First-principles data

amorphous InGaZnO4 generated with a cooling rate of 3 K/ps, H atom (neighbours Ga at 1.58 Å (which has 3 O), Zn at 2.04 Å (3 O); nearest O at 2.35 and 2.63 Å) at interstitial H (charge -1; as H on metal; nearest metals Ga at 1.6 Å, Zn at 2.0 Å, Ga at 2.7 Å, Ga at 2.8 Å and Zn at 3.0 Å) by DFT-r2SCAN (remark: such values missed their lab check, which had only other elements; a learned potential made the glass; usually not the lowest form at this charge) => quadrupole coupling C_Q of ²H 0.079 MHz, field-gradient asymmetry η 0.08
tetragonal Cu-Al compound CuAl2 [I4/mcm, no. 140] by DFT-r2SCAN (remark: not checked against measurements) => bulk ballistic conductance per area at 300 K (along [010]) 0.928 ×10¹⁵ S/m²
clean Cu(111) surface, reaction [C2H3O2]* + MoCl5 → Cl* + [C2H3O2]MoCl4* at a full inhibitor layer of acetic acid (bound by AcOH → C2H3O2* + ½ H2; 6.7 per nm²), less one molecule per cell,, 1.48 nm² cell by r2SCAN+rVV10 (remark: not checked against measurements) => reaction energy (from the separated reactants to the adsorbed products) -2.20 eV
Ta(NH)Br5* → Ta(NH)Br4* + Br* on the N-terminated ε-TaN(10-11) surface by harmonic transition-state theory on rev-vdW-DF2 (remark: this method missed its lab check on barriers) => log10 of the forward rate constant in s⁻¹ (200 °C) 12.0, log10 of the forward rate constant in s⁻¹ (300 °C) 12.1, log10 of the forward rate constant in s⁻¹ (400 °C) 12.1, log10 of the backward rate constant in s⁻¹ (300 °C, per site at unit coverages) -13.9
gas-phase dissociative ionization e⁻ + BCl3(PMe3) → BCl3⁺ + PMe3 + 2 e⁻ by B2GP-PLYP-D3(BJ)//ωB97X-D3(BJ) (remark: not checked against measurements) => thermochemical threshold energy at 0 K 12.73 eV
clean Mo(110) surface, reaction Ru(EtCp)(NC4H4) → Ru(EtCp)* + NC4H4* (Ru(EtCp)(NC4H4) = (ethylcyclopentadienyl)(pyrrolyl)ruthenium), 1.12 nm² cell, gas at 10 Pa by transition-state theory on optB88-vdW//r2SCAN+rVV10 (remark: r2SCAN+rVV10 missed its lab check on sticking probabilities; a higher saddle may lie on the way; the adsorbed molecule has a nearly broken bond; the product can fall back, so it assumes a further step that takes 1 s) => log10 of the net rate per site in s⁻¹, ignoring competing reactions (150 °C) 0.6, log10 of the net rate per site in s⁻¹, ignoring competing reactions (250 °C) 0.5, log10 of the net rate per site in s⁻¹, ignoring competing reactions (350 °C) 0.4, log10 of the net rate per site in s⁻¹, ignoring competing reactions (450 °C) 0.4
bare monoclinic ZrO2(-111), ordered monolayer of the carboxylic acid C3H6O2 (R-COOH → RCOO* + H*, R = ethyl, H* on a surface anion), 4.51 molecules per nm², 2 per cell by rev-vdW-DF2 => mean number of bonds to the surface 1.5 per molecule, mean bond length from the molecule's O to the surface's Zr 2.20 Å
cluster of 5 Ag atoms on Pt(111), unreacted with the surface by r2SCAN+rVV10 (remark: this method missed its lab check; the program warned about an electronic state) => energy of the heaped or upright form less the flat-lying form 0.73 eV